Sc₃In₃N₂O₆F₁₆ (P1̄, no. 2), start: r²SCAN by GW (G₀W₀@r2SCAN) -> calculated energy gap 8.0 eV
RuSnPd₂Te₆ (Pm, no. 6) by r2SCAN+rVV10 -> calculated energy gap 0.0 eV
Mn₃CrMoSc (P6₃mc, no. 186), spin-paired calculation by r2SCAN meta-GGA -> calculated energy gap 0.0 eV
Mo₂S₅ (C2/c, no. 15) by r2SCAN+rVV10 -> average volume per atom 18 Å3/atom
Fe₈ScLuB₂ (P6/mmm, no. 191) by r2SCAN meta-GGA -> maximum local moment m_max 2.78 μB, μ_0M_s 1.29 T, modulus of the electron spin polarization P(EF) 8 %, E(lowest non-FM order) − E(FM) 27 meV per magnetic atom
Sc₂B (R3̄m, no. 166) by r2SCAN meta-GGA -> ΔEf -0.1 eV per atom
TbTiTaN4 (Pbca) by r2SCAN meta-GGA (remark: 4f moments left out) -> magnetic moment per atom 0.0 Bohr magnetons per atom
TaFe₂Cu₂LiCs₂Se₈ (P2, no. 3) by r2SCAN meta-GGA -> ΔEf -0.9 eV per atom
AgTa₃Si (P4/nmm, no. 129) by r2SCAN meta-GGA -> magnetic moment per atom 0.0 Bohr magnetons per atom
Na3Cu3O4 (C2/m) by r2SCAN+U -> crystallographic density Dx 4.44 g/cm3
In3MoO6 (P1) by r2SCAN+U -> ΔEf -1.8 eV per atom
CaC₂ (P2, no. 3) by r2SCAN meta-GGA -> shear modulus 20 GPa, Young's modulus (Y) 52 GPa
AgCsF₆ (Pa3̄, no. 205) by r2SCAN meta-GGA -> calculated energy gap 2.2 eV
NaSbO₃ (Ima2, no. 46) by r2SCAN meta-GGA -> ΔEf -1.4 eV per atom
IrSe₂ (P3̄m1, no. 164) by r2SCAN meta-GGA -> crystallographic density Dx 8.68 g/cm3, atomization energy per atom 4.37 eV per atom
Th₅NiN₄ (R3m, no. 160) by r2SCAN meta-GGA -> crystallographic density Dx 11.47 g/cm3, energy above the lowest-energy combination of other phases 124 meV/atom, atomization energy per atom 6.69 eV per atom, density of states at the Fermi level 0.56 per eV per atom